Calculations on Li11Sr3 in #71 with r²SCAN+rVV10 yield a net magnetic moment of 0.00 μB per atom.